DFT results

[r2SCAN] Zr_Co at the Si-terminated CoSi₂(111)/Ta-terminated WC-type TaN(0001) coincidence interface, one solute atom per 0.86 nm², matched at 7:12 surface cells, rotated by 10.9°, TaN strained by -2.2% and -2.2% (remark: not checked against measurements; an idealized interface, with no sites tried inside the TaN): segregation energy from its most stable form, off the lattice sites beside an empty Co site, in bulk CoSi2 (negative if bound) (most stable site) = -2.24 eV